Ni1 V1 (P2₁/m), +1.6% uniaxial strain along [010]
functional: HSE06
D(E) averaged from about 0.2 eV below to about 0.2 eV above EF: 0.809 states/eV per atom
average Fermi velocity: 3.605 10⁵ m/s
energy relative to the unstrained structure: 3.074 meV/atom
tension-positive uniaxial stress: 4.970 GPa

Ba2CuO2F (R-3m)
functional: PBEsol
remark: without LO-TO splitting
highest Γ-point phonon frequency: 643 cm-1

Y3GaO6 (R3)
functional: r2SCAN
E_f: -3.38 eV per atom

ordered In₀.₅Al₀.₅BN₂ (Pm), on the lattice of GaAlB2N4
functional: HSE06
calculated smallest direct gap: 4.083 eV

Ag1 Cu1 Hg1 S4 Sn1 (I-4), +2.25% biaxial strain in the (001) plane
functional: PET-MAD-S 1.6 (machine-learned potential)
remark: without LO-TO splitting
highest Γ-point phonon frequency: 310 cm-1

ordered CsNaSe₀.₅Te₀.₅ (P4mm)
functional: HSE06
calculated smallest direct gap: 2.898 eV

Si1 Ta1 V1 (Imma)
functional: PBEsol+DMFT
largest lasting magnetic moment of any d shell in the paramagnetic regime: 0.200 μB
max. d-shell μ_inst: 1.831 μB
ratio of the quasiparticle effective mass to the band mass: 1.155

Au1 Mg1 Y2 (P4/mmm)
functional: r2SCAN
D(E) averaged from about 0.2 eV below to about 0.2 eV above EF: 0.747 states/eV per atom
average Fermi velocity: 4.093 10⁵ m/s
isotropically averaged Drude plasma energy: 4.033 eV
in-plane Drude plasma frequency: 4.304 eV
unscreened plasma frequency along c: 3.428 eV
direction-averaged ρλ: 14.13 10⁻¹⁶ Ω m²

As2 Ba2 Sr1 (P-3m1)
functional: r2SCAN
remark: without LO-TO splitting
highest Γ-point phonon frequency: 144 cm-1

ordered Cd₀.₄Zn₀.₆S₀.₆Se₀.₄ (Imm2), +2% biaxial strain in the (010) plane
functional: Stillinger-Weber (force field)
volume per atom: 23.5 Å3/atom

CsAgPo (P4/nmm)
functional: LDA
volume per atom: 35.4 Å3/atom

MgHg3S4 (P-4m2)
functional: PBEsol
volume per atom: 24.7 Å3/atom

Co3 Mo2 Ti3 V3 W1 (Imm2)
functional: vdW-DF2
D(E) averaged from about 0.4 eV below to about 0.4 eV above EF: 0.941 states/eV per atom

Nb1 Pt2 Ru1 (P4/mmm)
functional: r2SCAN
E_f: -0.58 eV per atom

Ag1 Br3 Na2 (Immm), on the lattice of Na2AgCl3
functional: r²SCAN+D4
calculated electronic band gap: 2.94 eV

Al2 As3 In1 (P3m1)
functional: r²SCAN-L
E_f: -0.49 eV per atom

Au3 Zn1 (P-6m2)
functional: MACE-MPA-0 (machine-learned potential)
remark: without LO-TO splitting
highest Γ-point phonon frequency: 178 cm-1

Al3 Au2 Hf1 Ni1 Ti2 (Amm2)
functional: r2SCAN
remark: doubtful
ρ(300 K): 116.0 μΩ-cm

Ba1 Ir1 Ni1 Zn1 (R3m)
functional: PBEsol
elastic stiffness c13: 26.17 GPa
elastic stiffness c33: 111.5 GPa
elastic stiffness c44: 8.52 GPa
isotropically averaged Drude plasma energy: 3.243 eV
in-plane Drude plasma frequency: 3.627 eV
unscreened plasma frequency along c: 2.288 eV

ordered Hf₀.₅Zr₀.₅Ge (P4/mmm)
functional: LDA
Debye temperature from elastic wave velocities: 304.5 K

Mo8FeW (P-1)
functional: HSE06
remark: not the ground state
calculated electronic band gap: 0.00 eV

Co1 Ni1 Zr2 (P2₁/m), -0.5% biaxial strain in the (001) plane
functional: r2SCAN
largest Co–ligand distance in the first coordination shell: 2.791 Å
strain perpendicular to the (001) plane: 0.703 %

ordered Si₀.₅Ge₀.₅Se₂O₆ (P-1)
functional: SevenNet-l3i5 (machine-learned potential)
E_f: -1.20 eV per atom

HgAlSI (P3m1)
functional: PBEsol
remark: doubtful: it relaxed to a cell whose proportions differ from the given one's by over 8%
E_f: -0.60 eV per atom

Ta2 Ti1 W3 (P4/mmm)
functional: HSE06
volume per atom: 16.5 Å3/atom

P1 Ru2 Si1 (P4/mmm)
functional: HISS
calculated electronic band gap: 0.00 eV

Cd2 Mg1 O3 (P-3m1)
functional: PET-OMAD-S (machine-learned potential)
bulk modulus: 142 GPa

Hf2SeS (Imma)
functional: r2SCAN
E_f: -1.30 eV per atom

In3BSb4 (I-42m)
functional: HSE06
E_f: 0.00 eV per atom

Li2 O3 Sn1 (Cmmm), +2.4% uniaxial strain along [100]
functional: PBEsol
calculated electronic band gap: 2.24 eV

Ag2CdGeS4 (I-4)
functional: AM05
calculated electronic band gap: 0.85 eV
measured: Ag2CdGeS4 (orthorhombic, Pna2_1, Pna21): band gap = 2.32 eV

As1 Ba1 Bi1 O6 (P312)
functional: MACE-MPA-0 (machine-learned potential)
lowest ω_opt(Γ) (< 0 if imaginary): 77.67 cm-1